Simulation summary

When a (010) slab of In3GaAs4 [#8] (thickness t = 6.3 Å) is calculated with DFT-PBEsol, the surface energy σ is 0.59 J/m².

When La5YO9 [R3] is calculated with DFT-PBEsol, the calculated widest DOS gap near the Fermi level E_F is 3.847 eV and the calculated electronic gap between occupied and empty levels is 3.847 eV.

When a (001) slab of tetragonal γ-lithium aluminum oxide (thickness t = 9.4 Å) is calculated with DFT-PBEsol, the ionisation energy is 6.35 eV.

When a neutral Cl vacancy in Cs2Tl2Cl3F3 [R3m] (30-atom cell) is calculated with DFT-PBE, the total spin magnetic moment of the cell is 1 μB and the largest local magnetic moment (spin contribution) is 0.149 μB.